Compound & Space group & Functional & Strongest Raman line [cm-1] & Strongest Raman line percent of area & Strongest Raman line efficiency [×10⁻⁹ per cm per sr] & Total Raman efficiency [×10⁻⁹ per cm per sr] & Mean electronic permittivity \\
\hline
hexagonal Al2 Au1 Cu1 O4 & P-6m2 & r2SCAN meta-GGA & 738 & 65 & 490 & 750 & 6.51 \\
orthorhombic Ge2 O7 S1 & Pmn2_1 & r2SCAN+rVV10 and r2SCAN & 369 & 21 & 73 & 340 & 2.57 \\